First-principles data

Compound; Space group; System; Functional; Remark; Result
p(2×2)-O on Ru(0001) at a quarter monolayer in hcp hollows; -; band of the Pt-C stretch of CH3 bonded to Pt (one mode per cell) at the reacting site after the step Pt(MeCp)Me3 → Pt(MeCp)Me2* + Me*, lateral cell size 1.0 nm²; rev-vdW-DF2; "such values missed their lab check in r2SCAN+rVV10; the product may have lower forms"; harmonic vibrational wavenumber ν̃ 512 cm⁻¹
pristine Mo(110) slab; -; "band of the wag of H bonded to Mo and Si (mixed with the motion of the slab's own bonds; one mode per cell) at the reacting site after the step Si2H6 → SiH3* + SiH3*, lateral cell size 1.1 nm²"; r2SCAN+rVV10; "such values missed their lab check in r2SCAN+rVV10; the product may have lower forms"; "harmonic vibrational wavenumber ν̃ 307 cm⁻¹; vibrational wavenumber in the harmonic approximation with hydrogen exchanged for deuterium 252 cm⁻¹"
pristine Rh(111) slab; -; band of the symmetric Si-C stretch of CH3 bonded to Si (one mode per cell) at the reacting site after the step SiMe3(NMe2) → SiMe3* + NMe2*, lateral cell size 1.0 nm²; r2SCAN+rVV10; "such values missed their lab check in r2SCAN+rVV10; the product may have lower forms"; "harmonic vibrational wavenumber ν̃ 606 cm⁻¹; vibrational wavenumber in the harmonic approximation with hydrogen exchanged for deuterium 547 cm⁻¹"
(110) surface of GaAs with one OH group bonded to each outermost gallium and one hydrogen atom to each outermost arsenic; -; "band of the rock of CH3 bonded to Si (the 3rd highest in wavenumber of 3 such; one mode per cell) at the reacting site after the step O-H* + SiMe3(NMe2) → O-SiMe3* + HNMe2, lateral cell size 1.4 nm²"; r2SCAN+rVV10; the product may have lower forms; "harmonic vibrational wavenumber ν̃ 671 cm⁻¹; vibrational wavenumber in the harmonic approximation with hydrogen exchanged for deuterium 503 cm⁻¹"
zinc-blende ZnS(110) with 1 ML of H₂S (one per surface Zn), one-third dissociated into SH and H; -; band of the less bonded S-H stretch of hydrogen-bonded SH2 bonded to Zn (one mode per cell) at the reacting site before the step S-H* + SiMe3(NMe2) → S-SiMe3* + HNMe2, lateral cell size 1.2 nm²; DFT-PBEsol; -; harmonic vibrational wavenumber ν̃ 2235 cm⁻¹
amorphous Si₂N₂O surface terminated with 1.7 NH₂, 3.4 OH and 3.4 NH groups per nm²; -; "band of the bend of OH bonded to Si (mixed with the rock of NH2 bonded to Si; antisymmetric Si-N stretch of NH bonded to two Si; the 3rd highest in wavenumber of 3 such; one mode per cell), lateral cell size 1.2 nm²"; r2SCAN+rVV10; "such values missed their lab check in r2SCAN+rVV10; one small patch, and a learned potential made the glass"; harmonic vibrational wavenumber ν̃ 851 cm⁻¹
hydroxylated α-Al2O3(0001), with 15.3 bridging OH per nm²; -; "band of the O-H stretch of hydrogen-bonded OH bonded to two Al (the lower in wavenumber of 2 such; one mode per cell) at the reacting site before the step O-H* + O-Hf(OH)3* → (O)2Hf(OH)2* + H2O (earlier: HfCl4 binds at O-H and loses Cl as HCl, then H2O replaces the grafted group's Cl with OH, releasing HCl (three times)), 1.4 nm² cell"; DFT-PBEsol; such values missed their lab check in r2SCAN+rVV10; harmonic vibrational wavenumber ν̃ 3312 cm⁻¹
clean Si(001)-2×1, with its top two layers of Ge; -; band of the As-H stretch of AsH2 bonded to Ge (2 modes per cell) at the reacting site after the step AsH3(g) → AsH2* + H* (at the two atoms of one dimer (bare Ge and bare Ge)), lateral cell size 2.4 nm²; DFT-PBEsol; the product may have lower forms; intensity-weighted average harmonic wavenumber 2050 cm⁻¹
4H-SiC; P6₃mc, No. 186; (C_Si + B_Si) complex, 4H polytype, charge 0, C1 symmetry, local vibrational mode: the highest of 5 found about its light atoms, mostly of atoms other than the defect's C and B, in a phonon gap; HSE06 at r2SCAN's lattice; "its lab check passed, but had no case like this; further local modes may be missing"; ω_harm 730 cm⁻¹
pristine Al(111) slab; -; "band of the antisymmetric N-C stretch of CH3 bonded to N (mixed with the rock of CH3 bonded to N; the higher in wavenumber of 2 such; one mode per cell) at the reacting site before the step SiMe3* → SiMe2* + Me* (earlier: SiMe3(NMe2) dissociates at its bond to NMe2), lateral cell size 1.1 nm²"; rev-vdW-DF2; such values missed their lab check in r2SCAN+rVV10; harmonic vibrational wavenumber ν̃ 1087 cm⁻¹
rutile SnO₂; P4₂/mnm, No. 136; (N_O + In_Sn) complex, charge +3, C1 symmetry, local vibrational mode: the highest of 2 found about its light atoms; HSE06 at r2SCAN's lattice; its lab check passed, but had no case like this; ω_harm 1165 cm⁻¹
tetragonal SnO; -; Hᵢ defect, charge +1, C1 but nearly Cs symmetry, local vibrational mode: the 3rd highest of 3, a bend or wag of H across its bond to O; PBEsol at r2SCAN's lattice; the structure may be metastable in r2SCAN; ω_harm 774 cm⁻¹